Calculated properties

| formula | case | theory | remark | hydrogen binding energy (> 0 if bound) relative to the interstitial 6.8 Å within 4H-SiC, E<sub>F</sub> at mid-gap of 4H-SiC [eV] | energy gained by moving H from an interstitial site 6.8 Å into 4H-SiC to the bound site, E<sub>F</sub> at the conduction-band edge of 4H-SiC [eV] |
|---|---|---|---|---|---|
| N on C's site with added H near the interface of SiO2 on 4H-SiC(11-20) | 2.4 Å into the 4H-SiC from interface 1 | r2SCAN | one site in one model; involves a charge that breaks a bond of the interface's own; the passivant doesn't stay bonded at the defect; not checked against measurements | 3.04 | 0.94 |